DFT results

SiO2 layer on Si(110), Si dangling bond (backed by three Si, a centre of the Pb family) near the interface, 0.9 Å into the Si from interface 1, total charge 0, reaction: Si• + NH3 → Si-NH2 + H by r2SCAN (remark: one path at one site in one model; the released atom ends up bonded, not free; an end point may not be fully relaxed; the path dips below its start; not checked against measurements) => ΔE_rxn 0.21 eV